DFT results

clean Co(0001), surface Co atom (bonded to H and 9 Co, and to Ge of the adsorbate; 0.1 Å above the adsorbate-free surface's top heavy atom; one of 2 alike) beside the adsorbed product of the step GeH4 → GeH3* + H*, coverage 1.19 per nm² by r2SCAN ΔSCF on r2SCAN+rVV10 geometries (remark: its lab check passed, but had no case like this; its calibration, in a metal, may not carry over; the product may have lower forms; about the mean of a spin-split line) -> Co 2p3/2 core-level binding energy relative to EF (calibrated against one experimental peak) 778.40 eV
bare CoSi2(111), ending in a Si-Co-Si trilayer, surface Co atom (bonded to 7 Si, and to P of the adsorbate; 2.0 Å below the adsorbate-free surface's top heavy atom) beside reacted PCl3 (split into P (on Co and Si), 2 × Cl (on Si) and Cl (on Co and Si)), coverage 0.91 per nm² by RPBE ΔSCF on r2SCAN+rVV10 geometries (remark: its lab check passed, but had no case like this; its calibration, in a metal, may not carry over; other products may be lower) -> Co 2p3/2 core-level binding energy relative to EF (calibrated against one experimental peak) 778.53 eV